According to RPBE, Cu3Au-type TiZn$_{3}$ (111) (d$_{slab}$ = 13.4 Å) has a mean density of states in a window of roughly ±0.2 eV centred on E$_{F}$ of 0.763 states/eV per atom.

According to PBE, a (110) film of HfPd2 (about 10 Å thick, with Au for the outermost Pd) has a calculated energy band gap of 0.0 eV.

According to HSE06@PBE, beta-silicon carbide has a calculated energy band gap of 2.3 eV. Experiment gives it a band gap of 2.3 eV (β (cubic, 3C)).

At the PBE level, a nitrogen atom occupying an oxygen lattice site in lithium bismuthate in R$\bar{3}$c, No. 167 (x_N = 8.33%) shows a lattice constant a of 5.469 angstrom, a c-axis lattice parameter of 14.52 angstrom, an average bond length at the dopant site (3 nearest neighbors) of 2.156 angstrom and a ΔV/V (per-atom volumes) of 0.919 %.

According to MACE-MPA-0 (machine-learned potential), a neutral H interstitial in TiSn3S8 in R-3m (24-atom cell, from the pure elements) has an energy of formation of -0.1 eV.

At the PBE level, Ta5NbCN2 in P1 shows a mean density of states in a window of roughly ±0.4 eV centred on E$_{F}$ of 0.325 states/eV per atom and an enthalpy of mixing ΔH$_{mix}$ from the Cm end members Ta$_{5}$NbN$_{3}$ and Ta$_{5}$NbC$_{3}$ of -24.71 meV atom⁻¹.

At the PBEsol level, a neutral N vacancy (next to 2 Mo, 3 Ta and 1 W) in TaWMoN3 in Pmn21 (24-atom cell, from the pure elements) shows an energy of formation of 2.1 eV.

According to PBE, tin antimonide (100) in I$\bar{4}$m2, No. 119 (d$_{slab}$ = 8.9 Å) has a surface formation energy of 0.3 J/m2.

According to PBEsol+D3(BJ), the (110) surface of Cu2InAl3 in Fmm2 (8.6 Å film) (remark: doubtful: it includes the strain energy of another functional's geometry) has a surface formation energy of 1.6 J/m2.

At the HSE06@PBE level, a neutral magnesium antisite on the zinc site in MgZnO$_{2}$ in C2/m, No. 12 (supercell of 32 atoms) shows a calculated largest gap near E$_{F}$ of 3.990 eV and a calculated HOMO-LUMO gap of 3.990 eV. In experiments on Mg0.5Zn0.5O (alloy), the band gap is 4.5 eV (film).

According to PBEsol, a neutral arsenic antisite on the antimony site (site 3 of 4) in GaAlAsSb in Pm, No. 6 (pure-element reservoirs, 32-atom supercell) has an energy of formation of -0.3 eV.

At the MACE-MPA-0 (machine-learned potential) level, MgZnSiGeO$_{6}$ in R3, No. 146 shows a Debye temperature derived from elastic moduli of 643.7 K.

According to PBEsol, orthorhombic CsPbBr3 in Pnma has a lattice constant a of 9.690 angstrom, a length of lattice vector b of 4.545 angstrom, a c-axis lattice parameter of 16.67 angstrom, a density ρ of 5.246 g/cm^3, an avg. NN distance r$_{NN}$ of 3.085 angstrom and a smallest interatomic separation of 2.855 angstrom. Experimentally, CsPbBr3 (Pnma) has a = 5.874 Å (perovskite, on the paper's own axes) and a density of 4.86 g/cm³ (orthorhombic).

According to r²SCAN, Cu$_{3}$Al (010) in P2$_{1}$/m, No. 11 (d$_{slab}$ = 6.7 Å) (remark: doubtful) has a mean density of states in a window of roughly ±0.2 eV centred on E$_{F}$ of 0.307 states/eV per atom.

According to PBEsol, BaNCSCl (010) in P2$_{1}$/m, No. 11 (d$_{slab}$ = 4.6 Å) has an avg. NN distance r$_{NN}$ of 1.941 angstrom, a film thickness (nucleus to nucleus) of 3.995 angstrom and a smallest interatomic separation of 1.180 angstrom.

According to MACE-MPA-0 (machine-learned potential), scandium aluminate (11$\bar{2}$0) in R3c, No. 161 (d$_{slab}$ = 10.2 Å) has a surface formation energy of 1.4 J/m2.

According to r²SCAN, InGa$_{3}$P$_{4}$ (11$\bar{2}$0) in P3m1, No. 156 (d$_{slab}$ = 5.9 Å) has a calculated energy band gap of 1.4 eV.

According to PBEsol, the neutral yttrium vacancy (site 1 of 2) in Sc$_{2}$Y$_{2}$AlN$_{5}$ in R3m, No. 160 (pure-element reservoirs, 30-atom supercell) has an energy of formation of 8.6 eV.

According to r²SCAN, ScCd$_{3}$ (0001) in P6$_{3}$/mmc, No. 194 (d$_{slab}$ = 4.8 Å) has a mean density of states in a window of roughly ±0.2 eV centred on E$_{F}$ of 1.107 states/eV per atom.

At the PBEsol level, Na2CoGaO4 in C2/m shows a V/N of 10 Å^3/atom.

According to r²SCAN, NiAgCu$_{2}$ (100) in I$\bar{4}$m2, No. 119 (d$_{slab}$ = 7.4 Å) has a vacuum work function of 4.6 eV.

At the HSE06 level, Ge$_{2}$Si$_{9}$C in P3m1, No. 156 shows a calculated HOMO-LUMO gap of 0.000 eV.

At the PBE level, a (0001) film of Mn3Sn (about 8 Å thick, with Ni for the outermost Mn) shows a magnetization M of 1.2 μ_B/atom.

At the optB86b-vdW level, the neutral aluminum vacancy in A15 V$_{3}$Al (supercell of 32 atoms) shows a mean density of states in a window of roughly ±0.4 eV centred on E$_{F}$ of 1.569 states/eV per atom.

According to HSE06, zinc-blende gallium phosphide (110) in F$\bar{4}$3m, No. 216 (d$_{slab}$ = 9.7 Å) has a calculated minimum vertical band gap of 2.411 eV. In experiments on bulk GaP (zincblende, F-43m), the smallest direct gap is 2.78 eV (300 K, at zone centre).

At the PBEsol level, CdZnTe$_{2}$ (11$\bar{2}$0) in R3m, No. 160 (d$_{slab}$ = 4.4 Å) shows a valence band maximum below the vacuum level of 5.4 eV.

According to LDA, HZO (010) in Pc, No. 7 (d$_{slab}$ = 5.2 Å) (remark: doubtful: it includes the strain energy of another functional's geometry) has a surface formation energy of 1.6 J/m2.

According to r²SCAN, Sc$_{2}$BiO$_{4}$Br (101) in P4/mmm, No. 123 (d$_{slab}$ = 3.6 Å) has a calculated energy band gap of 2.7 eV.

According to revTPSS, neutral interstitial carbon in tungsten in Im$\bar{3}$m, No. 229 (pure-element reservoirs, 32-atom supercell) (remark: doubtful: it includes the strain energy of another functional's geometry) has an energy of formation of 1.7 eV.

According to PBE, an iodine atom occupying a selenium lattice site in Na$_{3}$AsSe$_{3}$ in P2$_{1}$3, No. 198 (1 of 12 replaced) has a M$_{tot}$ per cell of 1 μ_B and a largest local spin magnetic moment μ$_{spin}$ of 0.669 μ_B.

At the SCAN level, Sc$_{2}$Ge$_{2}$SeS$_{4}$ in P3m1, No. 156 shows a m$_{h}$* (harmonic average over directions) of 0.455 m_0.

At the PBE level, a neutral gallium antisite on the antimony site in zinc-blende gallium antimonide (antimony-rich, 32 atoms/cell) (remark: doubtful) shows an energy of formation of 1.1 eV.